Calculated properties

compound & space group & case & theory & remark & result \\
\hline
CaCu$_2$O$_4$ & I4$_1$/a, tetragonal & - & phonons at Γ and the response to a field (r2SCAN+rVV10) & - & static permittivity, as AMSET was given it 11.4; polar phonon's effective energy 48 meV \\
Fe$_5$Pt & Cmmm, orthorhombic & - & r2SCAN, from the optical spectrum & - & plasma energy of the free electrons 6.27 eV \\
Cr6O11 & P-1 & - & HSE06 & - & formation energy -2.00 eV per atom \\
BaErAl$_3$SiO$_3$N$_4$ & P6$_3$mc, hexagonal & (11$\bar{2}$0) face & r2SCAN & 4f levels left out & ionization potential 5.25 eV \\
CsErO$_2$ & P6$_3$/mmc, hexagonal & wavelength: 193, thickness: 1000, diameter: 30, bias: 2, gap: HSE06, bands: semilocal & HSE06, without spin-orbit coupling & 4f levels left out & calculated band gap in the photodiode 4.16 eV \\
Mg$_2$Au & P4/mmm, tetragonal & - & r2SCAN & - & net magnetic moment 0.00 μB per atom \\
KScSi2O6 & C2/c & - & Boltzmann equation in the hybrid HSE06 & - & share of the lattice thermal conductivity that is tunnelling between modes at 300 K by the Boltzmann equation in HSE06 6.00 %; ratio of the best direction's lattice thermal conductivity to the worst's at 300 K by the Boltzmann equation in HSE06 1.53; lattice thermal conductivity in its worst direction at 300 K by the Boltzmann equation in HSE06 6.04 W/(m K); mean width of the phonons, as a share of their frequency, at 300 K by the Boltzmann equation in HSE06 1.20 %; mean lattice thermal conductivity in HSE06 at 300 K 7.31 W/(m K) \\
Zr$_3$ZnN & Cmcm, orthorhombic & - & anisotropic Eliashberg theory in r2SCAN & - & superconducting temperature by anisotropic Eliashberg theory in r2SCAN, with any correction for spin-orbit coupling 1.8 K \\
WMo$_2$O$_6$ & P4$_2$/mnm, tetragonal & - & r2SCAN+U & - & free path beyond which half of the heat is carried at 300 K by the Boltzmann equation in r2SCAN+U 119.0 nm; share of the heat-carrying phonons' scattering that is by four-phonon collisions at 300 K by the Boltzmann equation in r2SCAN+U 3.0 % \\
ThB$_6$ (thorium hexaboride) & Pm$\bar{3}$m, cubic & - & r2SCAN & - & net magnetic moment 0.00 μB per atom \\
La$_3$Sb$_3$N & C2/m, monoclinic & - & r2SCAN+rVV10 & - & formation energy -1.32 eV per atom \\
RbGa(SeO4)2 & P321 & - & r2SCAN+rVV10 & - & net magnetic moment 0.00 μB per atom \\